DFT results

formula & symmetry & case & functional & remark & substitution energy [eV] \\
\hline
La7Ni16 & Fmm2 & Pt substituting for Ni (6-fold site), 1 in 32 & PBEsol & - & -1.2 \\
Ta$_{10}$Ge$_5$Si & F222, orthorhombic & tantalum-site vanadium (4-fold site), site fraction 1/20 & r2SCAN+D3(BJ) & - & -0.2 \\
SnSb$_2$Te$_4$ & R-3m, rhombohedral & antimony-site rhenium (Re$_{Sb}$), site fraction 1/8 & rVV10 & - & 2.2 \\
Ca$_3$Cu$_2$ & P4/mbm, tetragonal & copper-site zinc (Zn$_{Cu}$), site fraction 1/12 & PET-MAD-S 1.6 (machine-learned potential) & - & -0.3 \\
La$_6$CoZn$_2$ & P-62m, hexagonal & zinc-site copper (Cu$_{Zn}$), site fraction 1/6 & r2SCAN+SOC & doubtful: it includes the strain energy of another functional's geometry & 0.5 \\
Rb2MnBr4 & I4/mmm & Ba substituting for Rb, 1 in 8 & PBEsol & - & -0.4 \\
Pb$_4$Sn$_2$STe$_5$ & P3m1, trigonal & tellurium-site bismuth (Bi$_{Te}$) (site 3 of 5), site fraction 1/20 & r2SCAN & doubtful & 1.5 \\
Lu$_4$NiGa$_{12}$ & Im-3m, cubic & lutetium-site zirconium (Zr$_{Lu}$), site fraction 1/8 & PBEsol & doubtful & 0.4 \\